Calculated properties

transition-state theory on r2SCAN+rVV10 gives the reaction Ge-Se + NH3 → Ge-NH2 + H-Se of one molecule with one Ge-Se bond in GeSe in the amorphous state (one typical site, bond length 2.4 Å, attacked Ge bound to 2 Se and 2 Ge, leaving Se bound to 2 Ge with a bond angle of 96°) (remark: not checked against measurements; a learned potential made the glass; other bonds change too; the highest of 2 saddles; rough, as the saddle's unstable mode wasn't resolved; the attacked bond doesn't fully break; no tunnelling or back reaction) a log10(r/s⁻¹) for the per-bond rate r at 400 °C and an equilibrium gas pressure of 1 bar of -7.6 and a log10(r/s⁻¹) for the per-bond rate r at 900 °C and an equilibrium gas pressure of 1 bar of -2.1.
r2SCAN on r2SCAN+rVV10 geometries predicts that the reaction Ga-O + H2O → Ga-OH + H-O of one molecule with one Ga-O bond in InGaZnO4 in the amorphous state (averaged over 3 representative bonds) (remark: the same calculation in r2SCAN+rVV10 missed its lab check on reaction energies; a learned potential made the glass; the search is unsure in glasses with a metal; many such bonds gave no path; at some sites the attacked bond doesn't fully break; at some sites it includes a lasting rearrangement of the glass) has an overall reaction energy from the free gas molecule and guest-free glass to the product (negative if downhill) of 0.76 eV.